Simulation summary

formula & symmetry & functional & result \\
\hline
ScNbMoGa & P4mm & PBEsol+DMFT & largest local d moment surviving at long times in the paramagnet 0.104 Bohr magnetons; largest unscreened (instantaneous) d-shell local moment 1.736 Bohr magnetons; QP mass enhancement 1.085 \\
Rb2Cs2OBr2 & I4/mmm & revTPSS & mean atomic volume 42.0 Å³ per atom \\